Calculated properties

Hf in solid solution in cubic molybdenum (Mo) (space group Im-3m, cubic) was studied in r2SCAN (remark: this method missed its lab check on differences between solutes), where its equilibrium activation energy of diffusion by vacancies, from its most stable site equals 4.44 eV.
Mo in solid solution in cubic iridium (Ir) (space group Fm-3m, cubic) was studied in optB86b-vdW on r²SCAN geometries (remark: the same calculation in r2SCAN missed its lab check on differences between solutes; this route is in doubt), where its equilibrium activation energy of diffusion by vacancies, from its most stable site equals 4.66 eV.